{"compound": "O interstitial near the amorphous Al2O3/amorphous SiO2 interface", "system": "0.3 Å into the amorphous SiO2 from interface 2, bonded to 1 Al + 1 O + 1 Si at charge 0, bonded to 3 Al at charge -2", "method": "TASK", "remark": "one site in one model; shallow levels aren't counted; its depth differs with its charge", "equilibrium charge state for EF = E_VBM of a-Al2O3 [e]": 0.00, "stable charge state at the CBM of amorphous Al2O3 [e]": -2}